neutral W atom interacting with a neutral Hg atom in vacuum, lowest electronic state identified | scalar-relativistic r²SCAN | splitting between the two lowest-energy electron configurations found (R = 2 Å) 0.37 eV | splitting between the two lowest-energy electron configurations found (R = 2.2 Å) 0.56 eV | splitting between the two lowest-energy electron configurations found (R = 2.8 Å) 0.68 eV
an isolated pair of neutral Mo and Te atoms, lowest electronic state found | scalar-relativistic r²SCAN | splitting between the two lowest-energy electron configurations found (R = 1.3 Å) 0.43 eV | splitting between the two lowest-energy electron configurations found (R = 1.4 Å) 0.29 eV | splitting between the two lowest-energy electron configurations found (R = 1.5 Å) 0.04 eV | splitting between the two lowest-energy electron configurations found (R = 1.6 Å) 0.31 eV | splitting between the two lowest-energy electron configurations found (R = 1.8 Å) 0.10 eV | splitting between the two lowest-energy electron configurations found (R = 2 Å) 0.50 eV
neutral H atom interacting with a neutral Sc atom in vacuum, lowest electronic state identified | scalar-relativistic r²SCAN | splitting between the two lowest-energy electron configurations found (R = 0.6 Å) 0.57 eV | splitting between the two lowest-energy electron configurations found (R = 0.7 Å) 0.79 eV | splitting between the two lowest-energy electron configurations found (R = 0.8 Å) 0.78 eV | splitting between the two lowest-energy electron configurations found (R = 0.9 Å) 0.70 eV | splitting between the two lowest-energy electron configurations found (R = 1 Å) 0.60 eV | splitting between the two lowest-energy electron configurations found (R = 1.1 Å) 0.43 eV
neutral Te atom interacting with a neutral Hf atom in vacuum, lowest electronic state identified | scalar-relativistic r²SCAN | splitting between the two lowest-energy electron configurations found (R = 2.4 Å) 0.26 eV
neutral K atom interacting with a neutral Zn atom in vacuum, lowest electronic state identified | scalar-relativistic r²SCAN | splitting between the two lowest-energy electron configurations found (R = 1.5 Å) 0.67 eV | splitting between the two lowest-energy electron configurations found (R = 1.6 Å) 0.58 eV | splitting between the two lowest-energy electron configurations found (R = 1.8 Å) 0.41 eV | splitting between the two lowest-energy electron configurations found (R = 2 Å) 0.25 eV | splitting between the two lowest-energy electron configurations found (R = 2.2 Å) 0.09 eV | splitting between the two lowest-energy electron configurations found (R = 2.4 Å) 0.08 eV
an isolated pair of neutral Cr and In atoms, lowest electronic state found | scalar-relativistic r²SCAN | splitting between the two lowest-energy electron configurations found (R = 0.9 Å) 0.25 eV | splitting between the two lowest-energy electron configurations found (R = 1 Å) 0.18 eV | splitting between the two lowest-energy electron configurations found (R = 1.1 Å) 0.13 eV | splitting between the two lowest-energy electron configurations found (R = 1.2 Å) 0.01 eV | splitting between the two lowest-energy electron configurations found (R = 1.3 Å) 0.29 eV | splitting between the two lowest-energy electron configurations found (R = 1.4 Å) 0.43 eV
an isolated pair of neutral Cr and Ru atoms, lowest electronic state found | scalar-relativistic r²SCAN | splitting between the two lowest-energy electron configurations found (R = 0.5 Å) 0.29 eV | splitting between the two lowest-energy electron configurations found (R = 0.6 Å) 0.22 eV | splitting between the two lowest-energy electron configurations found (R = 0.7 Å) 0.31 eV | splitting between the two lowest-energy electron configurations found (R = 0.8 Å) 0.59 eV | splitting between the two lowest-energy electron configurations found (R = 0.9 Å) 0.31 eV | splitting between the two lowest-energy electron configurations found (R = 1.1 Å) 0.05 eV
an isolated pair of neutral H and B atoms, lowest electronic state found | scalar-relativistic r²SCAN | splitting between the two lowest-energy electron configurations found (R = 0.05 Å) 0.21 eV | splitting between the two lowest-energy electron configurations found (R = 0.07 Å) 0.42 eV | splitting between the two lowest-energy electron configurations found (R = 0.1 Å) 0.85 eV | splitting between the two lowest-energy electron configurations found (R = 0.15 Å) 0.82 eV | splitting between the two lowest-energy electron configurations found (R = 0.2 Å) 0.14 eV | splitting between the two lowest-energy electron configurations found (R = 0.25 Å) 0.24 eV
neutral S atom interacting with a neutral Sb atom in vacuum, lowest electronic state identified | scalar-relativistic r²SCAN | splitting between the two lowest-energy electron configurations found (R = 0.45 Å) 0.97 eV | splitting between the two lowest-energy electron configurations found (R = 0.5 Å) 0.29 eV | splitting between the two lowest-energy electron configurations found (R = 0.6 Å) 0.55 eV
neutral C atom interacting with a neutral Te atom in vacuum, lowest electronic state identified | scalar-relativistic r²SCAN | splitting between the two lowest-energy electron configurations found (R = 1.1 Å) 0.72 eV
neutral B atom interacting with a neutral Ag atom in vacuum, lowest electronic state identified | scalar-relativistic r²SCAN | splitting between the two lowest-energy electron configurations found (R = 1 Å) 0.37 eV | splitting between the two lowest-energy electron configurations found (R = 1.1 Å) 0.31 eV | splitting between the two lowest-energy electron configurations found (R = 1.2 Å) 0.26 eV | splitting between the two lowest-energy electron configurations found (R = 1.3 Å) 0.24 eV | splitting between the two lowest-energy electron configurations found (R = 1.4 Å) 0.24 eV | splitting between the two lowest-energy electron configurations found (R = 1.5 Å) 0.25 eV
neutral Fe atom interacting with a neutral Sn atom in vacuum, lowest electronic state identified | scalar-relativistic r²SCAN | splitting between the two lowest-energy electron configurations found (R = 0.35 Å) 0.91 eV | splitting between the two lowest-energy electron configurations found (R = 0.5 Å) 0.08 eV | splitting between the two lowest-energy electron configurations found (R = 0.6 Å) 0.46 eV | splitting between the two lowest-energy electron configurations found (R = 0.7 Å) 0.21 eV | splitting between the two lowest-energy electron configurations found (R = 0.8 Å) 0.12 eV | splitting between the two lowest-energy electron configurations found (R = 0.9 Å) 0.82 eV
neutral N atom interacting with a neutral Ni atom in vacuum, lowest electronic state identified | scalar-relativistic r²SCAN | splitting between the two lowest-energy electron configurations found (R = 0.5 Å) 0.93 eV | splitting between the two lowest-energy electron configurations found (R = 1 Å) 0.95 eV | splitting between the two lowest-energy electron configurations found (R = 1.1 Å) 0.79 eV | splitting between the two lowest-energy electron configurations found (R = 1.2 Å) 0.64 eV | splitting between the two lowest-energy electron configurations found (R = 1.3 Å) 0.52 eV | splitting between the two lowest-energy electron configurations found (R = 1.4 Å) 0.43 eV
neutral Ba atom interacting with a neutral Au atom in vacuum, lowest electronic state identified | scalar-relativistic r²SCAN | splitting between the two lowest-energy electron configurations found (R = 1.6 Å) 0.40 eV | splitting between the two lowest-energy electron configurations found (R = 1.8 Å) 0.10 eV | splitting between the two lowest-energy electron configurations found (R = 2 Å) 0.20 eV | splitting between the two lowest-energy electron configurations found (R = 2.2 Å) 0.48 eV | splitting between the two lowest-energy electron configurations found (R = 2.4 Å) 0.70 eV
neutral Ca atom interacting with a neutral V atom in vacuum, lowest electronic state identified | scalar-relativistic r²SCAN | splitting between the two lowest-energy electron configurations found (R = 0.3 Å) 0.81 eV | splitting between the two lowest-energy electron configurations found (R = 0.7 Å) 0.53 eV | splitting between the two lowest-energy electron configurations found (R = 0.8 Å) 0.15 eV | splitting between the two lowest-energy electron configurations found (R = 0.9 Å) 0.73 eV | splitting between the two lowest-energy electron configurations found (R = 1 Å) 0.02 eV | splitting between the two lowest-energy electron configurations found (R = 1.1 Å) 0.36 eV
neutral Nb atom interacting with a neutral Xe atom in vacuum, lowest electronic state identified | scalar-relativistic r²SCAN | splitting between the two lowest-energy electron configurations found (R = 0.5 Å) 0.58 eV | splitting between the two lowest-energy electron configurations found (R = 0.6 Å) 0.07 eV | splitting between the two lowest-energy electron configurations found (R = 0.7 Å) 0.48 eV | splitting between the two lowest-energy electron configurations found (R = 0.8 Å) 0.62 eV | splitting between the two lowest-energy electron configurations found (R = 1.1 Å) 0.94 eV | splitting between the two lowest-energy electron configurations found (R = 1.2 Å) 0.01 eV
neutral Na atom interacting with a neutral Cl atom in vacuum, lowest electronic state identified | scalar-relativistic r²SCAN | splitting between the two lowest-energy electron configurations found (R = 0.125 Å) 0.53 eV | splitting between the two lowest-energy electron configurations found (R = 0.25 Å) 0.71 eV | splitting between the two lowest-energy electron configurations found (R = 0.3 Å) 0.05 eV | splitting between the two lowest-energy electron configurations found (R = 0.4 Å) 0.22 eV | splitting between the two lowest-energy electron configurations found (R = 0.45 Å) 0.44 eV
neutral Ca atom interacting with a neutral Zn atom in vacuum, lowest electronic state identified | scalar-relativistic r²SCAN | splitting between the two lowest-energy electron configurations found (R = 2.8 Å) 0.32 eV | splitting between the two lowest-energy electron configurations found (R = 3 Å) 0.54 eV | splitting between the two lowest-energy electron configurations found (R = 3.25 Å) 0.76 eV
an isolated pair of neutral Kr and Ru atoms, lowest electronic state found | scalar-relativistic r²SCAN | splitting between the two lowest-energy electron configurations found (R = 0.3 Å) 0.88 eV | splitting between the two lowest-energy electron configurations found (R = 0.4 Å) 0.40 eV | splitting between the two lowest-energy electron configurations found (R = 1 Å) 0.21 eV | splitting between the two lowest-energy electron configurations found (R = 1.1 Å) 0.19 eV | splitting between the two lowest-energy electron configurations found (R = 1.2 Å) 0.95 eV | splitting between the two lowest-energy electron configurations found (R = 1.4 Å) 0.77 eV
neutral Ag atom interacting with a neutral Cd atom in vacuum, lowest electronic state identified | scalar-relativistic r²SCAN | splitting between the two lowest-energy electron configurations found (R = 1.3 Å) 0.49 eV | splitting between the two lowest-energy electron configurations found (R = 1.4 Å) 0.30 eV | splitting between the two lowest-energy electron configurations found (R = 1.5 Å) 0.69 eV | splitting between the two lowest-energy electron configurations found (R = 1.6 Å) 0.95 eV
an isolated pair of neutral Al and Au atoms, lowest electronic state found | scalar-relativistic r²SCAN | splitting between the two lowest-energy electron configurations found (R = 0.9 Å) 0.36 eV | splitting between the two lowest-energy electron configurations found (R = 1 Å) 0.11 eV | splitting between the two lowest-energy electron configurations found (R = 1.1 Å) 0.67 eV | splitting between the two lowest-energy electron configurations found (R = 1.2 Å) 0.02 eV | splitting between the two lowest-energy electron configurations found (R = 1.3 Å) 0.39 eV | splitting between the two lowest-energy electron configurations found (R = 1.4 Å) 0.68 eV
an isolated pair of neutral Sr and Hf atoms, lowest electronic state found | scalar-relativistic r²SCAN | splitting between the two lowest-energy electron configurations found (R = 1.8 Å) 0.15 eV | splitting between the two lowest-energy electron configurations found (R = 2 Å) 0.31 eV | splitting between the two lowest-energy electron configurations found (R = 2.2 Å) 0.26 eV | splitting between the two lowest-energy electron configurations found (R = 2.4 Å) 0.29 eV | splitting between the two lowest-energy electron configurations found (R = 2.6 Å) 0.13 eV | splitting between the two lowest-energy electron configurations found (R = 2.8 Å) 0.11 eV
an isolated pair of neutral Zn and Ba atoms, lowest electronic state found | scalar-relativistic r²SCAN | splitting between the two lowest-energy electron configurations found (R = 1.5 Å) 0.97 eV | splitting between the two lowest-energy electron configurations found (R = 1.6 Å) 0.94 eV | splitting between the two lowest-energy electron configurations found (R = 1.8 Å) 0.90 eV | splitting between the two lowest-energy electron configurations found (R = 2 Å) 0.69 eV | splitting between the two lowest-energy electron configurations found (R = 2.2 Å) 0.42 eV | splitting between the two lowest-energy electron configurations found (R = 2.4 Å) 0.16 eV
neutral Mn atom interacting with a neutral Zn atom in vacuum, lowest electronic state identified | scalar-relativistic r²SCAN | splitting between the two lowest-energy electron configurations found (R = 1.4 Å) 0.23 eV | splitting between the two lowest-energy electron configurations found (R = 1.5 Å) 0.01 eV | splitting between the two lowest-energy electron configurations found (R = 1.6 Å) 0.23 eV | splitting between the two lowest-energy electron configurations found (R = 1.8 Å) 0.65 eV | splitting between the two lowest-energy electron configurations found (R = 2 Å) 0.41 eV | splitting between the two lowest-energy electron configurations found (R = 2.2 Å) 0.15 eV
neutral Ti atom interacting with a neutral Mn atom in vacuum, lowest electronic state identified | scalar-relativistic r²SCAN | splitting between the two lowest-energy electron configurations found (R = 0.2 Å) 0.40 eV | splitting between the two lowest-energy electron configurations found (R = 0.25 Å) 0.18 eV | splitting between the two lowest-energy electron configurations found (R = 0.3 Å) 0.81 eV | splitting between the two lowest-energy electron configurations found (R = 0.35 Å) 0.08 eV | splitting between the two lowest-energy electron configurations found (R = 0.4 Å) 0.61 eV | splitting between the two lowest-energy electron configurations found (R = 0.5 Å) 0.60 eV
neutral I atom interacting with a neutral Hf atom in vacuum, lowest electronic state identified | scalar-relativistic r²SCAN | splitting between the two lowest-energy electron configurations found (R = 0.4 Å) 0.83 eV | splitting between the two lowest-energy electron configurations found (R = 0.45 Å) 0.87 eV | splitting between the two lowest-energy electron configurations found (R = 0.5 Å) 0.38 eV | splitting between the two lowest-energy electron configurations found (R = 1.1 Å) 0.32 eV | splitting between the two lowest-energy electron configurations found (R = 1.2 Å) 0.93 eV | splitting between the two lowest-energy electron configurations found (R = 1.3 Å) 0.56 eV
an isolated pair of neutral Mg and Re atoms, lowest electronic state found | scalar-relativistic r²SCAN | splitting between the two lowest-energy electron configurations found (R = 0.9 Å) 0.21 eV | splitting between the two lowest-energy electron configurations found (R = 1 Å) 0.23 eV | splitting between the two lowest-energy electron configurations found (R = 1.1 Å) 0.24 eV | splitting between the two lowest-energy electron configurations found (R = 1.2 Å) 0.82 eV | splitting between the two lowest-energy electron configurations found (R = 1.3 Å) 0.37 eV | splitting between the two lowest-energy electron configurations found (R = 1.4 Å) 0.15 eV
neutral Be atom interacting with a neutral Hg atom in vacuum, lowest electronic state identified | scalar-relativistic r²SCAN | splitting between the two lowest-energy electron configurations found (R = 1.3 Å) 0.25 eV | splitting between the two lowest-energy electron configurations found (R = 1.4 Å) 0.18 eV | splitting between the two lowest-energy electron configurations found (R = 1.5 Å) 0.08 eV | splitting between the two lowest-energy electron configurations found (R = 1.6 Å) 0.04 eV | splitting between the two lowest-energy electron configurations found (R = 1.8 Å) 0.32 eV | splitting between the two lowest-energy electron configurations found (R = 2 Å) 0.63 eV
an isolated pair of neutral Cd and W atoms, lowest electronic state found | scalar-relativistic r²SCAN | splitting between the two lowest-energy electron configurations found (R = 0.4 Å) 0.94 eV | splitting between the two lowest-energy electron configurations found (R = 0.45 Å) 0.23 eV | splitting between the two lowest-energy electron configurations found (R = 0.5 Å) 0.28 eV | splitting between the two lowest-energy electron configurations found (R = 0.6 Å) 0.30 eV | splitting between the two lowest-energy electron configurations found (R = 0.7 Å) 0.92 eV | splitting between the two lowest-energy electron configurations found (R = 0.8 Å) 0.59 eV
neutral F atom interacting with a neutral V atom in vacuum, lowest electronic state identified | scalar-relativistic r²SCAN | splitting between the two lowest-energy electron configurations found (R = 1.3 Å) 0.18 eV | splitting between the two lowest-energy electron configurations found (R = 1.4 Å) 0.50 eV | splitting between the two lowest-energy electron configurations found (R = 1.5 Å) 0.49 eV
neutral V atom interacting with a neutral Pd atom in vacuum, lowest electronic state identified | scalar-relativistic r²SCAN | splitting between the two lowest-energy electron configurations found (R = 0.45 Å) 0.46 eV | splitting between the two lowest-energy electron configurations found (R = 0.5 Å) 0.21 eV | splitting between the two lowest-energy electron configurations found (R = 0.6 Å) 0.54 eV | splitting between the two lowest-energy electron configurations found (R = 0.7 Å) 0.46 eV | splitting between the two lowest-energy electron configurations found (R = 0.8 Å) 0.78 eV | splitting between the two lowest-energy electron configurations found (R = 0.9 Å) 0.58 eV
neutral Sc atom interacting with a neutral Se atom in vacuum, lowest electronic state identified | scalar-relativistic r²SCAN | splitting between the two lowest-energy electron configurations found (R = 1.1 Å) 0.99 eV | splitting between the two lowest-energy electron configurations found (R = 1.2 Å) 0.19 eV | splitting between the two lowest-energy electron configurations found (R = 1.3 Å) 0.60 eV | splitting between the two lowest-energy electron configurations found (R = 1.4 Å) 0.05 eV